SnAuLi2 in #216, at 5 GPa / r2SCAN+SOC / softest optical mode frequency at q = 0 (negative if unstable) 133.8 cm-1
InMn2BiO6 in #146 / CHGNet 0.3.0 (machine-learned potential) / softest optical mode frequency at q = 0 (negative if unstable) 91.40 cm-1
smithsonite (ZnCO3) in R-3c, at 5 GPa / DFT (LDA) / softest optical mode frequency at q = 0 (negative if unstable) 137.8 cm-1
tetragonal hafnium(IV) oxide, -3% biaxial strain in (110), no Poisson relaxation / DFT-PBE / softest optical mode frequency at q = 0 (negative if unstable) 106.1 cm-1 / mean clamped-ion dielectric constant 5.089 [observed: unstrained HfO2 (phase not stated): electronic permittivity 4 (from refractive index squared)]